Calculated properties

low-density amorphous structure of InGaZnO₄ at 4.75 grams per cubic centimetre, O atom (of a hydroxyl; neighbours Ga at 1.90 Å (which has 4 O), Zn at 2.07 Å (5 O), In at 2.52 Å (5 O); H at 0.972 Å; 0.97 Å from the defect) at interstitial H (charge -1; as a hydroxyl; nearest metals Ga at 2.5 Å, Zn at 2.5 Å, Ga at 2.9 Å, Zn at 2.9 Å and Zn at 3.2 Å); HSE06 ΔSCF on r²SCAN geometries (remark: a learned potential made the glass; metals trap two of the electrons, and in HSE06 such forms are almost never as stable as charge +1; includes a lasting rearrangement of the glass; without the cell's charged background, about 0.2 eV higher per unit of positive charge); core-electron binding energy shift ΔCEBE of O 1s from the O mean in the defect-free film: 1.43 eV